Calculated properties

LaY2LuO6 in Pm / HSE06@PBE / calculated band gap: 5.8 eV
rock-salt zinc sulfide in Fm-3m / r2SCAN / energy relative to the P63mc (form 1) structure: 312.9 meV/atom
iron carbonate (FeCO3) in R-3c, on the lattice of CoCO3 / PBE / magnetic moment: 0.8 μB/atom
SrCaZr2O6 in Cmmm / SevenNet-0+D3(BJ) (machine-learned potential) / lowest optical phonon at the zone centre (negative if imaginary): -109.3 cm⁻¹
Al4HfZrC5 in R3m, -3% biaxial strain in the (0001) plane / PBEsol / strain normal to the (0001) plane: 1.394 %
HfSiCN in R3m / PBEsol / volume: 10 Å³/atom
CoPtSi2 in Pm, at 3 GPa / PBEsol / lattice constant a: 5.228 Å / lattice constant b: 3.378 Å / lattice constant c: 11.70 Å / density: 9.967 g/cm³ / mean distance to the nearest neighbour: 2.295 Å / shortest distance from Pt to its first shell of neighbours: 2.383 Å
GaVCGe in P3m1 / PBE / formation energy: 0.5 eV/atom
Ca4Nb2O9 in P-3m1 / PBE / volume: 14 Å³/atom
tin carbide (SnC) in P6_3mc / PBE / calculated smallest direct gap: 0.754 eV
Co2PdNi2 in R-3m, +2% biaxial strain in the (0001) plane / PBEsol / strain normal to the (0001) plane: -1.263 %
Hf3ZrO8 in P-4m2, +2.4% biaxial strain in the (001) plane, other dimensions held / LDA (remark: doubtful) / hole mass (harmonic mean over directions): 1.481 m_e